DFT results

Be6Hg2MgZn3Te12 (Cm) | r2SCAN | hole eff. mass (directional harmonic avg.) 0.465 m0 | excess enthalpy over a mechanical mixture of P3m1 Be3HgZn2Te6 and P3m1 Be3HgMg2Te6 2.588 meV atom⁻¹
CdAlInO4 (Imma) | SCAN+rVV10 (remark: doubtful) | hole eff. mass (directional harmonic avg.) 1.421 m0
Cu2CaSiTe4 (Fmm2) | PBEsol (remark: doubtful) | hole eff. mass (directional harmonic avg.) 0.475 m0
Ga5NPAs3 (Cm) | r2SCAN (remark: doubtful: the gap is so narrow that the bands may be inverted) | hole eff. mass (directional harmonic avg.) 0.096 m0